{"compound": "CuO (copper oxide)", "system": "film, in (101) orientation,, about 8 Å thick, with S for the outermost O", "method": "DFT-PBEsol", "net moment [μB per atom]": 0.0}
{"compound": "trigonal MgCdSTe", "space_group": "P3m1", "system": "(11-20) slab, 8.6 Å film", "method": "DFT-PBEsol", "electron affinity [eV]": 4.0}
{"compound": "orthorhombic Si3Ge2Sn", "space_group": "Imm2", "method": "DFT-r2SCAN", "calculated widest gap near the Fermi level [eV]": 0.382, "calculated gap between filled and empty levels [eV]": 0.382}
{"compound": "NiH (nickel hydride)", "system": "film, in (001) orientation,, about 7 Å thick, with Li for the outermost Ni", "method": "DFT-PBE", "density of states within about 0.2 eV of the Fermi level [states/eV per atom]": 0.299}
{"compound": "tetragonal MnFe6Co intermetallic", "space_group": "P4/mmm", "system": "Ir dopant on a Co site, 1 in 4", "method": "PET-OMat-S (machine-learned potential)", "substitution energy [eV]": 0.0}
{"compound": "monoclinic MoReS4 (molybdenum rhenium sulfide)", "space_group": "Pm", "system": "two-dimensional (2D) nanosheet, 1 layer", "method": "rev-vdW-DF2", "cleavage energy [J/m²]": 0.5}
{"compound": "rhombohedral Co3NiGeSi3", "space_group": "R3", "system": "Cu dopant on a Ge site, 1 in 4", "method": "DFT-PBEsol", "density of states within about 0.4 eV of the Fermi level [states/eV per atom]": 0.338}
{"compound": "marcasite-type OsSb2", "system": "(100) slab, 11.9 Å film", "method": "MS2", "remark": "doubtful: it includes the strain energy of another functional's geometry", "surface energy [J/m²]": 2.2}
{"compound": "rutile HfO2", "space_group": "P4_2/mnm", "system": "(001) slab, 8.0 Å film", "method": "HSE06@PBE", "calculated smallest direct gap [eV]": 4.812, "lab value": "bulk HfO2 (phase not stated): smallest direct gap 5.9 eV"}
{"compound": "FePd", "space_group": "P63/mmc", "method": "MEAM (force field)", "bulk modulus [GPa]": 173}
{"compound": "cubic NaH (sodium hydride)", "space_group": "Fm-3m", "system": "(110) slab, 10.2 Å film", "method": "PET-MAD-S 1.6 (machine-learned potential)", "surface energy [J/m²]": 0.6}
{"compound": "L12 Fe3Pd", "space_group": "Pm-3m", "system": "(111) surface, 8.6 Å film", "method": "WC", "remark": "doubtful: it includes the strain energy of another functional's geometry", "surface energy [J/m²]": 2.1}